With r2SCAN meta-GGA, we obtain for Lu2TlC in P6_3/mmc a permittivity at 633 nm (ε1) of -1.1 and a permittivity at 633 nm (ε2) of 12.
With r²SCAN+U+rVV10, we obtain for Cs2AgCuBr4Cl2 in I4/mmm a permittivity at 633 nm (ε1) of 1.6 and a permittivity at 633 nm (ε2) of 2.6.
With r2SCAN meta-GGA, we obtain for Sr2Ag4SbAs3 in P-4m2 a permittivity at 633 nm (ε1) of 6.3 and a permittivity at 633 nm (ε2) of 5.7.
With r2SCAN meta-GGA, we obtain for Hf2ZrRh3 in P-3m1 a permittivity at 633 nm (ε1) of -5.5 and a permittivity at 633 nm (ε2) of 14.
With r2SCAN meta-GGA, we obtain for Ni2ZnIn2 in P-3m1 a permittivity at 633 nm (ε1) of 3.9 and a permittivity at 633 nm (ε2) of 15.
Calculations on WMoRh2 in Pmm2 with r2SCAN meta-GGA yield a permittivity at 633 nm (ε1) of 8.4 and a permittivity at 633 nm (ε2) of 28.
Calculations on Ag2IrO5 in C2/c with r2SCAN meta-GGA yield a permittivity at 633 nm (ε1) of -6.3 and a permittivity at 633 nm (ε2) of 9.1.
With r2SCAN meta-GGA, we obtain for Yb2Ru2O7 pyrochlore a permittivity at 633 nm (ε1) of 7.6 and a permittivity at 633 nm (ε2) of 4.6.
With r2SCAN meta-GGA, we obtain for LaPdGe in P-6m2 a permittivity at 633 nm (ε1) of -0.94 and a permittivity at 633 nm (ε2) of 11.
With r2SCAN meta-GGA, we obtain for Sc5HfP6 in C2/m a permittivity at 633 nm (ε1) of 10 and a permittivity at 633 nm (ε2) of 12.
With r2SCAN meta-GGA, we obtain for LaHgSi in Cmcm a permittivity at 633 nm (ε1) of -5.1 and a permittivity at 633 nm (ε2) of 24.
With r2SCAN meta-GGA, we obtain for Mg3PtAg2 in P4/mmm a permittivity at 633 nm (ε1) of -15 and a permittivity at 633 nm (ε2) of 9.9.